DFT results

[r2SCAN] Ag4FeLu5 (P4/mmm, No. 123) (remark: doubtful: it includes the strain energy of another functional's geometry): formation energy = -0.2 eV per atom